Calculations on a surface Cu atom (bonded to 2 O, and to Cl of the adsorbate; 0.5 Å below the adsorbate-free surface's top heavy atom) beside reacted Si2Cl6 (split into Cl4Si2 (on Cu and O) and 2 × Cl (on Cu)) on pristine Cu2O (111) facet (areal coverage of 0.81 per square nanometer) with PBEsol ΔSCF on r2SCAN+rVV10 geometries (remark: its lab check passed, but had no case like this; another termination may be more stable; the surface is metastable, as it has a lower form; other products may be lower; less sure, as electrons probably drifted into a level that the hole pulls down; less sure for a transition metal in a compound) yield a XPS chemical shift of Cu 2p3/2 from the substrate component of -0.42 eV.